Task: estimate the DFT-PBE result for Na2BaMgPNO8 (P3).
Answer: formation energy -1.9 eV per atom

Q: What does rev-vdW-DF2 give for Ta2MoCo(110) (Fm-3m, cubic) (t_film = 6.7 Å)?
A: The density of states within about 0.2 eV of the Fermi level is 1.019 states/eV per atom, the spin polarisation near the Fermi level is -1.00 % and the largest spin moment on one atom is 0.989 μB.